DFT results

zinc-blende GaAs (F-43m), Mo on Ga's site, charge +1, 2 unpaired electrons; PBEsol (remark: from a small supercell, whose images affect the defect strongly); Mo–As distance to the 4 nearest As neighbors 2.44 Å; k_stretch(Mo–As) for the 4 nearest As atoms 9.0 eV/Å²